Calculated properties

3C-SiC (F-43m) with Mn on 3.12% of the C sites (1.5×10²¹ cm⁻³), periodic array of neutral dopants, at the undoped r2SCAN lattice, site symmetry m, no spin-orbit coupling by HSE06 on r²SCAN geometries (remark: not checked against measurements; another form is close in energy, and other methods may prefer it) => Mn contribution to the conduction band minimum 17 %, minority-spin CBM minus majority-spin CBM 0.015 eV